Calculated properties

Nb₄N₃ (I4/mmm), vanadium diffusion by exchange with a vacancy, on Nb's site, paired with a vacancy of Nb; PBEsol on r2SCAN geometries; magnetic moment of V (at the transition state) 0 μB
Ti₃SiC₂ (titanium silicon carbide) (P6₃/mmc), vanadium on the Si site; PBEsol on r2SCAN geometries; magnetic moment of V 0 μB